{"formula": "hexagonal Mg4AsBr3Cl2", "sg": "P-62m, hexagonal", "xc": "DFT-HSE06", "remark": "doubtful: it includes the strain energy of another functional's geometry", "energy of mixing from Mg4AsCl5 and Mg4AsBr5 in the P-62m structure [meV/atom]": -2.276}